LaPd2Sn (P63/mmc); r2SCAN; unscreened plasma energy of free electrons: 4.99 eV; least unscreened plasma energy over polarisations: 4.05 eV; lowest plasmon: 11.44 eV; plasmonic quality −ε1/ε2 at 633 nm: 0.08; sunlight absorbed by an opaque piece: 44 %; daylight through a 10 nm film: 48 %
LaAu3Zn9 (C2/m); r2SCAN; unscreened plasma energy of free electrons: 4.58 eV; least unscreened plasma energy over polarisations: 4.20 eV; lowest plasmon: 11.87 eV; plasmonic quality −ε1/ε2 at 633 nm: 0.74; sunlight absorbed by an opaque piece: 28 %; daylight through a 10 nm film: 25 %